- initially clean W(110) surface with H at a coverage of 28.3 × 10¹⁴ cm⁻², recoil ejection of H from the surface, kick along the outward normal to the H atom, which has 1 H-W bond to the surface and is outermost, 0.85 nm² cell at 0 K, one trajectory after a recoil of 2.563 eV: r²SCAN molecular dynamics magnetization integrated over the atomic spheres of the H at 2.6 fs 0.00 μ_B, magnetization integrated over the atomic spheres of the H at 6.39 fs 0.24 μ_B, magnetization integrated over the atomic spheres of the H at 12.83 fs 0.34 μ_B, magnetization integrated over the atomic spheres of the H at 22.17 fs 0.37 μ_B, magnetization integrated over the atomic spheres of the H at 31.54 fs 0.38 μ_B
- α-cristobalite SiO2(101) with 4.9 Si-H per nm², recoil ejection of H from the surface, kick along the outward normal to the H atom, which has 1 H-Si bond to the surface and is outermost, 1.63 nm² cell at 0 K, one trajectory after a recoil of 4.518 eV: r²SCAN molecular dynamics magnetization integrated over the atomic spheres of the H at 1.93 fs 0.00 μ_B, magnetization integrated over the atomic spheres of the H at 4.42 fs 0.00 μ_B, magnetization integrated over the atomic spheres of the H at 8.16 fs 0.32 μ_B, magnetization integrated over the atomic spheres of the H at 13.55 fs 0.36 μ_B
- slab of Si0.5Ge0.5(100)-(2×1) with one H at each end of every surface dimer, recoil ejection of H from the surface, kick along the outward normal to the H atom, which has 1 H-Ge bond to the surface and is outermost, 1.22 nm² cell at 0 K, one trajectory after a recoil of 3.324 eV: r²SCAN molecular dynamics magnetization integrated over the atomic spheres of the H at 2.26 fs 0.00 μ_B, magnetization integrated over the atomic spheres of the H at 5.23 fs 0.00 μ_B, magnetization integrated over the atomic spheres of the H at 9.63 fs 0.32 μ_B, magnetization integrated over the atomic spheres of the H at 15.85 fs 0.36 μ_B